(CH3)2NNH2* on hfac-precovered Rh(111) (1.3 hfac/nm²) (1.57 nm² cell, hfac: hexafluoroacetylacetonate) was studied in r²SCAN+rVV10//rev-vdW-DF2 (remark: the same calculation in rev-vdW-DF2 missed its lab check on clean surfaces; the slab's lower magnetic state isn't used; the clean surface's cell may differ in width), where its adsorption energy difference from the bare surface (positive if weaker) equals -0.47 eV.

Within harmonic transition-state theory on rev-vdW-DF2, the reaction Ir(MeCp)(chd)* → Ir(cyclo[C(CH2)CHCHCHCH])(chd)* + H* on Ir(211) precovered with 7.7 CO per nm² (1.82 nm² cell, chd: 1,3-cyclohexadiene) (remark: this method missed its lab check on clean surfaces' barriers; any barrier to entering the layer is left out; may be too fast, as any rise to the separated fragments isn't counted) is found to have a log10 of the reactive sticking coefficient at 300 °C, neglecting site blocking by the layer of 0.0.

Within HSE06+D3(BJ)//r²SCAN+rVV10, a single In adatom on monolayer MoTe2 (remark: the same calculation in r2SCAN+rVV10 missed its lab check on metal adatoms; D3's coefficients switch near this geometry) is found to have an Ead, free-atom reference (negative for exothermic adsorption) of -1.746 eV.

Within HSE06, Al on Si's site next to Cl on C's site in 4H-SiC (P63mc) (4H polytype, charge -1, spin 1/2, on the hexagonal site of C and the quasi-cubic site of Si, about C1 symmetry, nucleus: C with 4 Si at 1.83 to 1.90 Å, 1.83 Å from the atom with the most spin) is found to have a smallest-magnitude principal value of the ¹³C hyperfine tensor of 24.1 MHz, a middle principal component of the carbon-13 HFC tensor (ordered by magnitude) of 24.4 MHz, a largest-magnitude principal value of the ¹³C hyperfine tensor of 31.0 MHz and a core-polarization contribution to the ¹³C isotropic hyperfine coupling constant of -0.53 MHz.

An In atom (bonded to 6 O; 3.86 Å from the defect) at an O vacancy holding one H (charge +1; as H on metal; the missing O was bonded to 1 In and 2 Ga; nearest metals Ga at 1.9 Å, Ga at 2.5 Å, In at 2.6 Å, In at 2.9 Å and Ga at 3.6 Å) in In-Ga-O in the amorphous phase (In:Ga at. ratio 2:1) was studied in HSE06 on r²SCAN geometries (remark: such values missed their lab check, which had only other elements; a learned potential made the glass; the sign means little, as η is near 1), where its ¹¹⁵In C_Q equals 178 MHz.

the gas-phase ion-pair formation e⁻ + TiCl3(SMe) → TiCl3⁻ + SMe⁺ (rearranged) + e⁻ was studied in ωB97M-V//ωB97X-D3(BJ) (remark: not checked against measurements; unsure, as CCSD(T) disagrees), where its reaction threshold energy from thermochemistry at 0 K equals 8.10 eV.

N on O's site in hexagonal La2O3 (P-3m1) (net spin 2 μB at charge +3 and 1 μB at charge +2) was studied in DD-r²SCAN (remark: one charge is never the lowest (negative U); such values missed their lab check), where its reorganization energy in charge state +3, from the optimized geometry of charge state +2 equals 1.38 eV, its mean number of phonons emitted (Huang–Rhys factor) on relaxing in charge state +3 from the charge +2 geometry equals 50, its effective phonon frequency ħΩ for charge state +3 in the +3/+2 configuration coordinate diagram equals 24 meV, its reorganization energy in charge state +2, from the optimized geometry of charge state +3 equals 1.35 eV, its mean number of phonons emitted (Huang–Rhys factor) on relaxing in charge state +2 from the charge +3 geometry equals 53 and its effective phonon frequency ħΩ for charge state +2 in the +3/+2 configuration coordinate diagram equals 21 meV.

The etch step (*Ge)2(*GeI)GeI + F2(g) → (*Ge)2GeIF + *GeIF (F2 breaking the Ge-Ge dimer bond) on germanium (100) surface in the 2×1 reconstruction with one iodine atom at each end of every dimer (periodic slab with a lateral area of 1.28 nm²) was studied in RPBE//r²SCAN+rVV10 (remark: not checked against measurements), where its E_rxn (product minus isolated reactants) equals -4.12 eV and its reaction energy from separated reactants to product at the most favorable site found equals -4.08 eV.

Within r2SCAN, the 60 Ga atoms in Ga-Zn-O in the amorphous phase (Ga:Zn at. ratio 5:1) (quenched, defect-free, sample ID 5) (remark: such values missed their lab check; a learned potential made the glass) is found to have a ⁷¹Ga C_Q magnitude averaged over all sites of 16.8 MHz, an average absolute nuclear quadrupole coupling constant (C_Q) of ⁷¹Ga for the 37 sites with 4-fold oxygen coordination of 16.8 MHz and an average absolute nuclear quadrupole coupling constant (C_Q) of ⁷¹Ga for the 22 sites with 5-fold oxygen coordination of 16.6 MHz.

HF2⁻-mediated Sc–O bond scission in the Sc2O3 model cluster Sc(OH)F(H2O)-OSc(OH)2(H2O) in water (1 M etchant, 3 more waters treated explicitly, bond from the metal to the incoming group forms first) was studied in LC-ωPBE-D3(BJ)/SMD//B3LYP-D4 (remark: this method missed its lab check; includes the metal's uptake of water; the metal may hold too few waters; forms with a further bridge, which can be much lower, were left out), where its free energy of the Sc–O bond-breaking transition state TS4 relative to the isolated reactants at 25 °C equals -86.7 kJ mol⁻¹ and its Gibbs energy ΔG of the post-reactive complex relative to the reactants at infinite separation (25 °C) equals -115.0 kJ mol⁻¹.

the dissociation of adsorbed MoO2Br2 into adsorbed MoOBr2 and O on O-precovered Mo(321) (10.8 O atoms per nm²) (simulation cell of 1.11 nm² in the surface plane) was studied in rev-vdW-DF2 (remark: this method missed its lab check on clean surfaces' barriers; the layer rearranges into a higher form than its reference, and a lower one may exist; the barrier may be too high, as the path starts above the reactants' lowest state; the saddle has no imaginary mode on a rigid slab; the surface itself rearranges), where its activation barrier relative to the adsorbed reactant equals 1.13 eV.

The band of the rock of CH3 bonded to C (mixed with the twist of CH2 bonded to C and Zn; wag of CH2 bonded to C and Zn; the lower in wavenumber of 2 such; 2 modes per cell) at the reacting site after the step O-SiMe3* + ZnEt2 → O-ZnEt* + SiMe3Et (earlier: SiMe3(NMe2) binds at O-H and loses NMe2 as HNMe2) on hydroxylated α-Al2O3(0001) (15.3 bridging OH/nm²) (lateral cell size 1.4 nm²) was studied in r²SCAN+rVV10 (remark: not checked against measurements; the product may have lower forms), where its infrared intensity I⊥ (per cell, field perpendicular to the surface plane) equals 1.4 km/mol.